Simulation summary

DFT (PBEsol) run on tungsten carbide W₆C₅ (No. 12), (110)-oriented surface, thickness t = 13.1 Å finished: electronic density of states near the Fermi level (within about 0.2 eV) = 0.391 states/eV per atom
r2SCAN meta-GGA run on AgIn (P-6m2), (11-20) surface, 9.7 Å film finished: work function Φ = 4.00 eV
DFT (PBEsol) run on Zn₃SeTe₂ (No. 119), neutral antisite tellurium on the selenium sublattice, cell size N_atoms = 30 finished: average outward breathing displacement of the defect's nearest neighbours = 0.138 Å, maximum host-atom displacement Δr_max = 0.139 Å
WC run on In2WO6 (P42/mnm), (001) surface, 4.8 Å film (remark: doubtful: it includes the strain energy of another functional's geometry) finished: γ_surf = 1.50 J m⁻²
DFT (PBEsol) run on hcp Au, (0001)-oriented surface, thickness t = 4.8 Å (remark: doubtful) finished: electronic density of states near the Fermi level (within about 0.2 eV) = 0.310 states/eV per atom
DFT (PBE) run on indium gallium aluminum phosphide InGaAlP₃ (No. 8), neutral aluminum vacancy, cell size N_atoms = 36 (remark: doubtful: the moment doesn't fit the electron count, so bands are partly filled on this k-mesh) finished: total spin magnetic moment of the cell = 1.127 μ_B, highest spin moment of any atom = 0.109 μ_B
DFT (PBEsol) run on MgScInC2 (P-4m2) finished: c44 = 18.33 GPa, Poisson's ratio νH in the Hill approximation = 0.307, longitudinal sound velocity vl (polycrystalline) = 5.655 km s⁻¹, aggregate shear-wave velocity VS = 2.985 km s⁻¹, elastic Debye temperature θD = 395.3 K
r2SCAN meta-GGA run on calcite CaCO₃, neutral oxygen vacancy, cell size N_atoms = 40 finished: average outward breathing displacement of the defect's nearest neighbours = -0.296 Å, maximum host-atom displacement Δr_max = 0.296 Å